Ba₂NbVO₆ (#139) by HSE06 => calculated smallest direct band-gap energy E_g,dir 1.79 eV